First-principles data

When the etch step (*Si)2(*SiH)GeF + HF(g) → (*Si)2GeF2 + *SiH2 (HF breaking the Ge-Si dimer bond; Ge in place of the reacting Si atom) on H-terminated Si(100)-(2×1), one H per dimer atom (periodic surface cell, 1.18 nm² in area) is calculated with r²SCAN+rVV10 (remark: not checked against measurements), the adsorption energy before reaction (negative if bound) is -0.48 eV and the reaction energy (from the separated reactants to the product) is -0.73 eV.

We ran HSE06-D3(BJ)//r²SCAN+rVV10 with a CCSD(T) cluster correction on the etch step (*O)3Sn(OH) + HCl(g) → (*O)3SnCl + H2O(g) (HCl replacing OH; Sn in place of the reacting Si atom) on α-cristobalite SiO2(101) slab terminated by 4.9 single Si–OH groups per nm² of surface (simulation box with 1.63 nm² in-plane area) (remark: not checked against measurements) and found that its adsorption energy before reaction (negative if bound) is -0.34 eV, its reaction energy (from the separated reactants to the separated products) is -0.55 eV, its reaction energy (from the separated reactants to the adsorbed products, before desorption) is -1.12 eV and its desorption energy of the gaseous product is 0.57 eV.